Crystal, Symmetry, Case, Theory, Remark, Result
Mg4Pt2InAl, P-6m2, "cadmium atom occupying an indium lattice site, site fraction 1/4", PBEsol, -, substitution energy 0.51 eV
SrMgPdSi2, I-4m2, "(100) surface, 6.3 Å film", HSE06, -, computed bandgap 0.00 eV
NaLi2AcP2, P-3m1, -, PET-OMat-S (machine-learned potential), -, second-order elastic constant C44 43.94 GPa; ν_VRH 0.176
K2NaCdF6, I4/m, "(100) surface plane, 6.0 Å thick", HISS, doubtful: it includes the strain energy of another functional's geometry, surface energy γ 0.35 J/m^2
GaB4P4Sb, I-4, "silicon atom occupying a phosphorus lattice site, site fraction 1/16", r²SCAN+SOC, doubtful: it includes the strain energy of another functional's geometry, substitution energy 1.64 eV
Ru2CoCuAl2, P4/mmm, "(110) surface plane, 8.2 Å thick", r²SCAN+rVV10, -, vacuum work function 4.89 eV
RuRhPt2Al4, P4mm, "(110) surface, 10.9 Å film", mBEEF, doubtful: it includes the strain energy of another functional's geometry, surface energy γ 1.72 J/m^2
Nb5S2, P-1, "neutral vacancy on the niobium sublattice (4-fold site), 28-atom host supercell, S-rich regime", r2SCAN, -, defect formation enthalpy ΔH_f 0.53 eV